Computed values

According to DFT (r2SCAN), a neutral Hf vacancy in rock-salt HfN [Fm-3m] (Hf-rich) has a formation energy without structural relaxation of 2.15 eV.

At the DFT (r2SCAN) level, neutral Vac_Zn in YMgZn [P-62m] (Wyckoff position 1a at (0, 0, 0), Zn-rich limit) shows a formation energy without structural relaxation of 1.31 eV.

According to DFT (r2SCAN), a neutral La vacancy in La4Si2O7Se3 [I41/amd] (site 16h at 0 0.01 0.33, La-rich) has a formation energy without structural relaxation of 10.92 eV.

According to DFT (r2SCAN), a neutral P vacancy in WNiP2 [P63/mmc] (P-rich) has a formation energy without structural relaxation of 2.49 eV and a change in total magnetic moment of 0.0 μB.

At the DFT (r2SCAN) level, a neutral O vacancy in SrCu2O3 [Cmmm] (site 4j at 0 0.17 0.5, O-rich) shows a formation energy without structural relaxation of 3.08 eV and a change in total magnetic moment of 0.0 μB.

According to DFT (r2SCAN), neutral Vac_Bi in Zr4MnBi2 [I4/mcm] (Bi-rich regime) has a formation energy without structural relaxation of 3.47 eV and a change in total magnetic moment of 0.0 μB.

According to r2SCAN+rVV10, neutral Vac_Se in Mg5TeSe4 [I-4m2] (Wyckoff position 4f at (0, 0.5, 0.64), in the Se-rich limit) has a formation energy without structural relaxation of 4.88 eV and a change in total magnetic moment of 0.0 μB.

At the DFT (r2SCAN) level, neutral Vac_Sn in BaAg2SnS4 [I222] (Sn-rich regime) shows a formation energy without structural relaxation of 5.06 eV and a change in total magnetic moment of 0.0 μB.

At the DFT (r2SCAN) level, neutral Vac_Ge in zinc blende GeSi (Ge-rich regime) (remark: ends as Si on Ge's site beside a vacancy of Si) shows a formation energy without structural relaxation of 4.25 eV and a change in total magnetic moment of 0.0 μB.

According to DFT (r2SCAN), a neutral Se vacancy in Zn4SeS3 [P-43m] (Se-rich) has a formation energy without structural relaxation of 4.55 eV and a change in total magnetic moment of 0.0 μB.

According to DFT (r2SCAN), a neutral Ca vacancy in Ca5Ir [Pnma] (site 8d at 0.19 0.57 0.86, Ca-rich) has a formation energy without structural relaxation of 1.44 eV and a change in total magnetic moment of 0.1 μB.

According to DFT (r2SCAN), a neutral La vacancy in LaNi2In [Pmma] (La-rich) has a formation energy without structural relaxation of 3.55 eV and a change in total magnetic moment of 0.0 μB.

At the DFT (r2SCAN) level, neutral Vac_Si in C49 TiSi2 (Si-rich chemical potential, lattice site 4c, frac. coords. [0, 0.44, 0.25]) shows a formation energy without structural relaxation of 1.32 eV and a change in total magnetic moment of 0.0 μB.

According to DFT (r2SCAN), a neutral S vacancy in V5S8 [C2/m] (site 4i at 0.01 0 0.32, S-rich) has a formation energy without structural relaxation of 3.00 eV and a change in total magnetic moment of 0.0 μB.

According to DFT (r2SCAN), a neutral Pd vacancy in Pd4S [P-421c] (Pd-rich) has a formation energy without structural relaxation of 0.76 eV and a change in total magnetic moment of 0.0 μB.

According to DFT (r2SCAN), neutral Vac_Pd in Y2Pd [Pnma] (Pd-rich regime) has a formation energy without structural relaxation of 2.95 eV.

At the r2SCAN+U level, neutral Vac_Ba in BaYMn2O5 [P4/nmm] (Ba-rich regime) shows a formation energy without structural relaxation of 6.52 eV and a change in total magnetic moment of 0.0 μB.

According to DFT (r2SCAN), neutral Vac_Ga in ScGa7N8 [Cm] (Wyckoff position 2a at (0.5, 0, 0.0), Ga-rich limit) has a formation energy without structural relaxation of 7.98 eV and a change in total magnetic moment of 3 μB.

At the DFT (r2SCAN) level, neutral Vac_Al in Ti2AlC [R-3m] (Al-rich regime) shows a formation energy without structural relaxation of 2.36 eV and a change in total magnetic moment of 0.0 μB.

At the DFT (r2SCAN) level, neutral Vac_Ru in RuIrO4 [Cmmm] (Ru-rich regime) shows a formation energy without structural relaxation of 6.02 eV and a change in total magnetic moment of 2.4 μB.

At the DFT (r2SCAN) level, a neutral As vacancy in LaAsO4 [I41/a] (As-rich) shows a formation energy without structural relaxation of 13.39 eV and a change in total magnetic moment of 1 μB.

At the DFT (r2SCAN) level, neutral Vac_O in alpha-quartz GeO2 (O-rich regime) shows a formation energy without structural relaxation of 4.31 eV and a change in total magnetic moment of 0.0 μB.

At the r2SCAN+rVV10 level, a neutral Zr vacancy in Zr2Te3 [R-3] (site 3a at 0 0 0, Zr-rich) shows a formation energy without structural relaxation of 1.32 eV and a change in total magnetic moment of 0.0 μB.

At the DFT (r2SCAN) level, a neutral Ni vacancy in VNi3Al2 [P4/mmm] (site 1d at 0.5 0.5 0.5, Ni-rich) shows a formation energy without structural relaxation of 1.30 eV and a change in total magnetic moment of 0.0 μB.